Simulation summary

When gaseous RhCp(C2Me2)(CO) (name: (2-butyne)(carbonyl)(cyclopentadienyl)rhodium) is calculated with binary-encounter-Bethe (BEB) theory on G0W0 levels//ωB97X-D3(BJ) (remark: not checked against measurements), the Maxwell-averaged electron ionisation rate coefficient ⟨σv⟩ at T<sub>e</sub> = 2 eV is 1.8e-15 m³/s, the Maxwell-averaged electron ionisation rate coefficient ⟨σv⟩ at T<sub>e</sub> = 3 eV is 1.1e-14 m³/s, the Maxwell-averaged electron ionisation rate coefficient ⟨σv⟩ at T<sub>e</sub> = 5 eV is 5.5e-14 m³/s and the Maxwell-averaged electron ionisation rate coefficient ⟨σv⟩ at T<sub>e</sub> = 10 eV is 2.5e-13 m³/s.

We ran binary-encounter-Bethe (BEB) theory on Hartree-Fock orbitals with an ωB97M-V threshold on gaseous Y(NH2)(NEtMe)2 (name: amidobis(ethylmethylamido)yttrium) (remark: not checked against measurements) and found that its Maxwell-averaged electron ionisation rate coefficient ⟨σv⟩ at T<sub>e</sub> = 2 eV is 1.2e-15 m³/s, its Maxwell-averaged electron ionisation rate coefficient ⟨σv⟩ at T<sub>e</sub> = 3 eV is 7.3e-15 m³/s, its Maxwell-averaged electron ionisation rate coefficient ⟨σv⟩ at T<sub>e</sub> = 5 eV is 4.1e-14 m³/s and its Maxwell-averaged electron ionisation rate coefficient ⟨σv⟩ at T<sub>e</sub> = 10 eV is 2e-13 m³/s.

When gaseous Cu(MeCp)2 (name: bis(methylcyclopentadienyl)copper) is calculated with binary-encounter-Bethe (BEB) theory on Hartree-Fock orbitals with an ωB97M-V threshold (remark: not checked against measurements; its ionization threshold is unsure), the Maxwell-averaged electron ionisation rate coefficient ⟨σv⟩ at T<sub>e</sub> = 2 eV is 1.5e-15 m³/s, the Maxwell-averaged electron ionisation rate coefficient ⟨σv⟩ at T<sub>e</sub> = 3 eV is 8.8e-15 m³/s, the Maxwell-averaged electron ionisation rate coefficient ⟨σv⟩ at T<sub>e</sub> = 5 eV is 4.5e-14 m³/s and the Maxwell-averaged electron ionisation rate coefficient ⟨σv⟩ at T<sub>e</sub> = 10 eV is 2.1e-13 m³/s.

When gaseous Cu(acac)(NMe3) (name: (acetylacetonato)(trimethylamine)copper) is calculated with binary-encounter-Bethe (BEB) theory on G0W0 levels//ωB97X-D3(BJ) (remark: not checked against measurements), the Maxwell-averaged electron ionisation rate coefficient ⟨σv⟩ at T<sub>e</sub> = 2 eV is 1.2e-15 m³/s, the Maxwell-averaged electron ionisation rate coefficient ⟨σv⟩ at T<sub>e</sub> = 3 eV is 7.7e-15 m³/s, the Maxwell-averaged electron ionisation rate coefficient ⟨σv⟩ at T<sub>e</sub> = 5 eV is 4.4e-14 m³/s and the Maxwell-averaged electron ionisation rate coefficient ⟨σv⟩ at T<sub>e</sub> = 10 eV is 2.2e-13 m³/s.

When gaseous SeO (name: selenium monoxide) is calculated with binary-encounter-Bethe (BEB) theory on G0W0 levels//ωB97X-D3(BJ) (remark: not checked against measurements), the Maxwell-averaged electron ionisation rate coefficient ⟨σv⟩ at T<sub>e</sub> = 2 eV is 1.3e-16 m³/s, the Maxwell-averaged electron ionisation rate coefficient ⟨σv⟩ at T<sub>e</sub> = 3 eV is 1.1e-15 m³/s, the Maxwell-averaged electron ionisation rate coefficient ⟨σv⟩ at T<sub>e</sub> = 5 eV is 7.1e-15 m³/s and the Maxwell-averaged electron ionisation rate coefficient ⟨σv⟩ at T<sub>e</sub> = 10 eV is 3.7e-14 m³/s.

We ran binary-encounter-Bethe (BEB) theory on G0W0 levels//ωB97X-D3(BJ) on gaseous PHEt (name: ethylhydridophosphorus) (remark: not checked against measurements) and found that its Maxwell-averaged electron ionisation rate coefficient ⟨σv⟩ at T<sub>e</sub> = 2 eV is 3.6e-16 m³/s, its Maxwell-averaged electron ionisation rate coefficient ⟨σv⟩ at T<sub>e</sub> = 3 eV is 2.7e-15 m³/s, its Maxwell-averaged electron ionisation rate coefficient ⟨σv⟩ at T<sub>e</sub> = 5 eV is 1.6e-14 m³/s and its Maxwell-averaged electron ionisation rate coefficient ⟨σv⟩ at T<sub>e</sub> = 10 eV is 7.9e-14 m³/s.

We ran binary-encounter-Bethe (BEB) theory on G0W0 levels//ωB97X-D3(BJ) on gaseous Fe(PF3) (name: (trifluorophosphine)iron) (remark: not checked against measurements; a ground state's spin is unsure) and found that its Maxwell-averaged electron ionisation rate coefficient ⟨σv⟩ at T<sub>e</sub> = 2 eV is 1.1e-15 m³/s, its Maxwell-averaged electron ionisation rate coefficient ⟨σv⟩ at T<sub>e</sub> = 3 eV is 4.8e-15 m³/s, its Maxwell-averaged electron ionisation rate coefficient ⟨σv⟩ at T<sub>e</sub> = 5 eV is 2e-14 m³/s and its Maxwell-averaged electron ionisation rate coefficient ⟨σv⟩ at T<sub>e</sub> = 10 eV is 7.8e-14 m³/s.

We ran binary-encounter-Bethe (BEB) theory on G0W0 levels//ωB97X-D3(BJ) on gaseous Me2NNH2 (name: 1,1-dimethylhydrazine) (remark: not checked against measurements) and found that its Maxwell-averaged electron ionisation rate coefficient ⟨σv⟩ at T<sub>e</sub> = 2 eV is 3e-16 m³/s, its Maxwell-averaged electron ionisation rate coefficient ⟨σv⟩ at T<sub>e</sub> = 3 eV is 2.2e-15 m³/s, its Maxwell-averaged electron ionisation rate coefficient ⟨σv⟩ at T<sub>e</sub> = 5 eV is 1.4e-14 m³/s and its Maxwell-averaged electron ionisation rate coefficient ⟨σv⟩ at T<sub>e</sub> = 10 eV is 7.5e-14 m³/s.

When gaseous Si(NC4H8) (name: (pyrrolidino)silicon) is calculated with binary-encounter-Bethe (BEB) theory on G0W0 levels//ωB97X-D3(BJ) (remark: not checked against measurements), the Maxwell-averaged electron ionisation rate coefficient ⟨σv⟩ at T<sub>e</sub> = 2 eV is 1.3e-15 m³/s, the Maxwell-averaged electron ionisation rate coefficient ⟨σv⟩ at T<sub>e</sub> = 3 eV is 6.8e-15 m³/s, the Maxwell-averaged electron ionisation rate coefficient ⟨σv⟩ at T<sub>e</sub> = 5 eV is 3.2e-14 m³/s and the Maxwell-averaged electron ionisation rate coefficient ⟨σv⟩ at T<sub>e</sub> = 10 eV is 1.4e-13 m³/s.

We ran binary-encounter-Bethe (BEB) theory on Hartree-Fock orbitals with an ωB97M-V threshold on gaseous TaF5(CO) (name: carbonylpentafluorotantalum) (remark: not checked against measurements; its ionization threshold is unsure) and found that its Maxwell-averaged electron ionisation rate coefficient ⟨σv⟩ at T<sub>e</sub> = 2 eV is 9.4e-18 m³/s, its Maxwell-averaged electron ionisation rate coefficient ⟨σv⟩ at T<sub>e</sub> = 3 eV is 2.2e-16 m³/s and its Maxwell-averaged electron ionisation rate coefficient ⟨σv⟩ at T<sub>e</sub> = 5 eV is 3.3e-15 m³/s.

When gaseous TaCl3(OEt) (name: trichloro(ethoxo)tantalum) is calculated with binary-encounter-Bethe (BEB) theory on G0W0 levels//ωB97X-D3(BJ) (remark: not checked against measurements), the Maxwell-averaged electron ionisation rate coefficient ⟨σv⟩ at T<sub>e</sub> = 2 eV is 6.6e-16 m³/s, the Maxwell-averaged electron ionisation rate coefficient ⟨σv⟩ at T<sub>e</sub> = 3 eV is 4.8e-15 m³/s, the Maxwell-averaged electron ionisation rate coefficient ⟨σv⟩ at T<sub>e</sub> = 5 eV is 3.1e-14 m³/s and the Maxwell-averaged electron ionisation rate coefficient ⟨σv⟩ at T<sub>e</sub> = 10 eV is 1.6e-13 m³/s.

When gaseous InMe(dmp) (name: (3-dimethylaminopropyl)(methyl)indium) is calculated with binary-encounter-Bethe (BEB) theory on G0W0 levels//ωB97X-D3(BJ) (remark: not checked against measurements), the Maxwell-averaged electron ionisation rate coefficient ⟨σv⟩ at T<sub>e</sub> = 2 eV is 1.8e-15 m³/s, the Maxwell-averaged electron ionisation rate coefficient ⟨σv⟩ at T<sub>e</sub> = 3 eV is 9.1e-15 m³/s, the Maxwell-averaged electron ionisation rate coefficient ⟨σv⟩ at T<sub>e</sub> = 5 eV is 4.4e-14 m³/s and the Maxwell-averaged electron ionisation rate coefficient ⟨σv⟩ at T<sub>e</sub> = 10 eV is 1.9e-13 m³/s.

When gaseous ICl (name: iodine monochloride) is calculated with binary-encounter-Bethe (BEB) theory on G0W0 levels//ωB97X-D3(BJ) (remark: not checked against measurements), the Maxwell-averaged electron ionisation rate coefficient ⟨σv⟩ at T<sub>e</sub> = 2 eV is 3.1e-16 m³/s, the Maxwell-averaged electron ionisation rate coefficient ⟨σv⟩ at T<sub>e</sub> = 3 eV is 2.5e-15 m³/s, the Maxwell-averaged electron ionisation rate coefficient ⟨σv⟩ at T<sub>e</sub> = 5 eV is 1.5e-14 m³/s and the Maxwell-averaged electron ionisation rate coefficient ⟨σv⟩ at T<sub>e</sub> = 10 eV is 7.1e-14 m³/s.

When gaseous Zr(NMe2)3(SMe) (name: tris(dimethylamido)(methanethiolato)zirconium) is calculated with binary-encounter-Bethe (BEB) theory on G0W0 levels//ωB97X-D3(BJ) (remark: not checked against measurements), the Maxwell-averaged electron ionisation rate coefficient ⟨σv⟩ at T<sub>e</sub> = 2 eV is 1.9e-15 m³/s, the Maxwell-averaged electron ionisation rate coefficient ⟨σv⟩ at T<sub>e</sub> = 3 eV is 1.2e-14 m³/s, the Maxwell-averaged electron ionisation rate coefficient ⟨σv⟩ at T<sub>e</sub> = 5 eV is 6.5e-14 m³/s and the Maxwell-averaged electron ionisation rate coefficient ⟨σv⟩ at T<sub>e</sub> = 10 eV is 3e-13 m³/s.

We ran binary-encounter-Bethe (BEB) theory on Hartree-Fock orbitals with an ωB97M-V threshold on gaseous Y(NH2)(OiPr)2 (name: amidodiisopropoxoyttrium) (remark: not checked against measurements) and found that its Maxwell-averaged electron ionisation rate coefficient ⟨σv⟩ at T<sub>e</sub> = 2 eV is 5.4e-16 m³/s, its Maxwell-averaged electron ionisation rate coefficient ⟨σv⟩ at T<sub>e</sub> = 3 eV is 4.4e-15 m³/s, its Maxwell-averaged electron ionisation rate coefficient ⟨σv⟩ at T<sub>e</sub> = 5 eV is 3e-14 m³/s and its Maxwell-averaged electron ionisation rate coefficient ⟨σv⟩ at T<sub>e</sub> = 10 eV is 1.6e-13 m³/s.

We ran binary-encounter-Bethe (BEB) theory on G0W0 levels//ωB97X-D3(BJ) on gaseous MoF5(NHMe) (name: pentafluoro(methylamido)molybdenum) (remark: not checked against measurements) and found that its Maxwell-averaged electron ionisation rate coefficient ⟨σv⟩ at T<sub>e</sub> = 2 eV is 8.2e-17 m³/s, its Maxwell-averaged electron ionisation rate coefficient ⟨σv⟩ at T<sub>e</sub> = 3 eV is 1.1e-15 m³/s, its Maxwell-averaged electron ionisation rate coefficient ⟨σv⟩ at T<sub>e</sub> = 5 eV is 1e-14 m³/s and its Maxwell-averaged electron ionisation rate coefficient ⟨σv⟩ at T<sub>e</sub> = 10 eV is 7.2e-14 m³/s.

When gaseous Y(vinyl)Cl2 (name: dichloro(vinyl)yttrium) is calculated with binary-encounter-Bethe (BEB) theory on G0W0 levels//ωB97X-D3(BJ) (remark: not checked against measurements), the Maxwell-averaged electron ionisation rate coefficient ⟨σv⟩ at T<sub>e</sub> = 2 eV is 4.4e-16 m³/s, the Maxwell-averaged electron ionisation rate coefficient ⟨σv⟩ at T<sub>e</sub> = 3 eV is 3.8e-15 m³/s, the Maxwell-averaged electron ionisation rate coefficient ⟨σv⟩ at T<sub>e</sub> = 5 eV is 2.5e-14 m³/s and the Maxwell-averaged electron ionisation rate coefficient ⟨σv⟩ at T<sub>e</sub> = 10 eV is 1.2e-13 m³/s.

We ran binary-encounter-Bethe (BEB) theory on G0W0 levels//ωB97X-D3(BJ) on gaseous MoCl2Br (name: bromodichloromolybdenum) (remark: not checked against measurements) and found that its Maxwell-averaged electron ionisation rate coefficient ⟨σv⟩ at T<sub>e</sub> = 2 eV is 4.6e-16 m³/s, its Maxwell-averaged electron ionisation rate coefficient ⟨σv⟩ at T<sub>e</sub> = 3 eV is 3.8e-15 m³/s, its Maxwell-averaged electron ionisation rate coefficient ⟨σv⟩ at T<sub>e</sub> = 5 eV is 2.5e-14 m³/s and its Maxwell-averaged electron ionisation rate coefficient ⟨σv⟩ at T<sub>e</sub> = 10 eV is 1.2e-13 m³/s.

We ran binary-encounter-Bethe (BEB) theory on G0W0 levels//ωB97X-D3(BJ) on gaseous Mn(allyl) (name: (allyl)manganese) (remark: not checked against measurements) and found that its Maxwell-averaged electron ionisation rate coefficient ⟨σv⟩ at T<sub>e</sub> = 2 eV is 1.2e-15 m³/s, its Maxwell-averaged electron ionisation rate coefficient ⟨σv⟩ at T<sub>e</sub> = 3 eV is 5.8e-15 m³/s, its Maxwell-averaged electron ionisation rate coefficient ⟨σv⟩ at T<sub>e</sub> = 5 eV is 2.6e-14 m³/s and its Maxwell-averaged electron ionisation rate coefficient ⟨σv⟩ at T<sub>e</sub> = 10 eV is 1e-13 m³/s.

We ran binary-encounter-Bethe (BEB) theory on G0W0 levels//ωB97X-D3(BJ) on gaseous NI2 (name: nitrogen diiodide) (remark: not checked against measurements) and found that its Maxwell-averaged electron ionisation rate coefficient ⟨σv⟩ at T<sub>e</sub> = 2 eV is 6.5e-16 m³/s, its Maxwell-averaged electron ionisation rate coefficient ⟨σv⟩ at T<sub>e</sub> = 3 eV is 4.6e-15 m³/s, its Maxwell-averaged electron ionisation rate coefficient ⟨σv⟩ at T<sub>e</sub> = 5 eV is 2.5e-14 m³/s and its Maxwell-averaged electron ionisation rate coefficient ⟨σv⟩ at T<sub>e</sub> = 10 eV is 1.1e-13 m³/s.

We ran binary-encounter-Bethe (BEB) theory on G0W0 levels//ωB97X-D3(BJ) on gaseous ZrEt (name: ethylzirconium) (remark: not checked against measurements; a ground state's spin is unsure) and found that its Maxwell-averaged electron ionisation rate coefficient ⟨σv⟩ at T<sub>e</sub> = 2 eV is 3.4e-15 m³/s, its Maxwell-averaged electron ionisation rate coefficient ⟨σv⟩ at T<sub>e</sub> = 3 eV is 1.3e-14 m³/s, its Maxwell-averaged electron ionisation rate coefficient ⟨σv⟩ at T<sub>e</sub> = 5 eV is 4.7e-14 m³/s and its Maxwell-averaged electron ionisation rate coefficient ⟨σv⟩ at T<sub>e</sub> = 10 eV is 1.5e-13 m³/s.

When gaseous SiH2F (name: fluorosilyl radical) is calculated with binary-encounter-Bethe (BEB) theory on G0W0 levels//ωB97X-D3(BJ) (remark: not checked against measurements), the Maxwell-averaged electron ionisation rate coefficient ⟨σv⟩ at T<sub>e</sub> = 2 eV is 1.4e-16 m³/s, the Maxwell-averaged electron ionisation rate coefficient ⟨σv⟩ at T<sub>e</sub> = 3 eV is 1e-15 m³/s, the Maxwell-averaged electron ionisation rate coefficient ⟨σv⟩ at T<sub>e</sub> = 5 eV is 6.5e-15 m³/s and the Maxwell-averaged electron ionisation rate coefficient ⟨σv⟩ at T<sub>e</sub> = 10 eV is 3.3e-14 m³/s.

When gaseous GaH(NEtMe) (name: (ethylmethylamido)hydridogallium) is calculated with binary-encounter-Bethe (BEB) theory on G0W0 levels//ωB97X-D3(BJ) (remark: not checked against measurements), the Maxwell-averaged electron ionisation rate coefficient ⟨σv⟩ at T<sub>e</sub> = 2 eV is 7.2e-16 m³/s, the Maxwell-averaged electron ionisation rate coefficient ⟨σv⟩ at T<sub>e</sub> = 3 eV is 4.5e-15 m³/s, the Maxwell-averaged electron ionisation rate coefficient ⟨σv⟩ at T<sub>e</sub> = 5 eV is 2.4e-14 m³/s and the Maxwell-averaged electron ionisation rate coefficient ⟨σv⟩ at T<sub>e</sub> = 10 eV is 1.1e-13 m³/s.

We ran binary-encounter-Bethe (BEB) theory on G0W0 levels//ωB97X-D3(BJ) on gaseous Rh(OH) (name: hydroxorhodium) (remark: not checked against measurements) and found that its Maxwell-averaged electron ionisation rate coefficient ⟨σv⟩ at T<sub>e</sub> = 2 eV is 6.8e-16 m³/s, its Maxwell-averaged electron ionisation rate coefficient ⟨σv⟩ at T<sub>e</sub> = 3 eV is 4.1e-15 m³/s, its Maxwell-averaged electron ionisation rate coefficient ⟨σv⟩ at T<sub>e</sub> = 5 eV is 2e-14 m³/s and its Maxwell-averaged electron ionisation rate coefficient ⟨σv⟩ at T<sub>e</sub> = 10 eV is 8.3e-14 m³/s.